Simulation summary

crystal, symmetry, system, observed, method, calculated E_g [eV]
YCuOTe, P4/nmm, fixed LaCuOTe cell, -, DFT-HSE06, 2.0
ZrNi2P2, I4/mmm, -1% biaxial strain in the (100) plane, -, DFT-HSE06, 0.0
LaIn4AgS8, R3m, -, -, DFT-r2SCAN, 0.4
intermetallic TaVNi6, Cmmm, -, -, HSEsol, 0.0
cadmium zinc oxide (CdZn5O6), P31m, -, -, DFT-HSE06, 2.1
BeSiB, F-43m, fixed BeAlB cell, -, DFT (LDA), 0.0
Bi2TlO4F, C2/m, -, -, DFT-HSE06, 2.6
Ba3SiO5, P-43m, -, -, WC, 2.9
lithium barium copper oxide (LiBa2CuO4), P4/mmm, -, -, HSEsol, 2.0
intermetallic KNaMg2Bi2, P4mm, -, -, DFT-r2SCAN, 0.7
rubidium magnesium arsenide (RbMgAs), P4/nmm, -, -, SCAN, 1.6
Pb3Ge3Si2, Pmm2, on the lattice of Sn3Ge3Si2, -, DFT-r2SCAN, 0.0
calcium tin oxide (CaSnO3), C2/m, -, CaSnO3 (orthorhombic perovskite): band gap = 4.4 eV, DFT-PBEsol, 2.3
Li2ZnAsS4, I-42m, -, -, SG4, 0.0
rhenium aluminum silicide (ReAlSi), P4/nmm, -, -, DFT-r2SCAN, 0.6
Pt3Cu, P4/mmm, -, -, DFT-r2SCAN, 0.0